Formula & Case & Theory & Remark & Result \\
\hline
few-layer WSe$_2$ (4 layers, stacking order AbA CaC AcA CbC) & site letters run upward through the stack, cations lowercase and anions uppercase & r2SCAN+rVV10 & - & lattice constant (fixed at the lone layer's) 3.303 Å \\
6-layer WS$_2$ with AbA BcB CaC AbA BcB CaC stacking & site letters run upward through the stack, cations lowercase and anions uppercase & DFT (LDA) & not checked against measurements & lattice constant (fixed at the lone layer's) 3.131 Å; electrostatic potential step (vacuum above minus below) -396.4 mV; out-of-plane 2D polarization (positive upward) -3.510 pC/m \\
4-layer stack of InSe in AbbA BccB AbbA BccB stacking & site letters run upward through the stack, cations lowercase and anions uppercase & rev-vdW-DF2 & not checked against measurements & lattice constant (fixed at the lone layer's) 4.035 Å; interlayer binding energy (per interface) 15.87 meV/Å²; electrostatic potential step (vacuum above minus below) -7.7 mV; out-of-plane 2D polarization (positive upward) -0.068 pC/m \\
5-layer stack of BN in Ab Ba Cb Ba Ab stacking & site letters run upward through the stack, cations lowercase and anions uppercase & r2SCAN+rVV10 & - & lattice constant (fixed at the lone layer's) 2.498 Å \\
monolayer α-In$_2$Se$_3$ & relaxed from an initially polar configuration at a biaxial strain of -4%, lower cations in fourfold and upper cations in sixfold coordination & DFT-PBEsol & not checked against measurements; another form is lower than the polar one & lattice constant 3.863 Å; thickness between its outer atomic planes 6.95 Å; height of the middle anion above the metals' mean 0.399 Å; out-of-plane 2D polarization (positive upward) -11.20 pC/m; electrostatic potential step (vacuum above minus below) -1.265 V; mean in-plane 2D stress (positive if tensile) -4.48 N/m \\